First-principles data

[GLLB-SC] ZnSiN₂ (space group R3m, no. 160): orientationally averaged effective hole mass (harmonic average) = 0.736 m_0
[LAK] GeSb2SeTe3 (space group R3m) (remark: doubtful: the gap is so narrow that the bands may be inverted): orientationally averaged effective hole mass (harmonic average) = 0.296 m_0
[PBE+D3(BJ)] TiSn₂S₆ (space group C2/m, no. 12), isolated sheet, 1 ML: orientationally averaged effective hole mass (harmonic average) = 0.312 m_0
[GLLB-SC] MgPb₄SnSe₆ (space group P2/m, no. 10): orientationally averaged effective hole mass (harmonic average) = 0.120 m_0